Simulation summary

| formula | system | functional | remark | result |
|---|---|---|---|---|
| clean (001) face of HfO<sub>2</sub> in the monoclinic phase | surface Hf atom (bonded to 5 O, and to N of the adsorbate; 0.8 Å below the adsorbate-free surface's top heavy atom) beside intact adsorbed aniline, coverage 0.95 per nm² | r2SCAN on r2SCAN+rVV10 geometries | the surface is metastable, as it has a lower form | ground-state QTAIM charge of Hf 2.60 e; Hf Bader charge (core-hole state, incl. hole charge) 2.71 e |
| amorphous Si3N4 with 4.3 NH2 and 4.3 NH per nm² | Hf atom (in Cl3Hf; bonded to 3 Cl, and to 3 N of the surface) of the adsorbed product of the step N-H* + HfCl4 → N-HfCl3* + HCl, coverage 0.86 per nm² | r2SCAN on r2SCAN+rVV10 geometries | one small patch, and a learned potential made the glass; the surface is metastable, as it has a lower form; the product may have lower forms | ground-state QTAIM charge of Hf 2.41 e |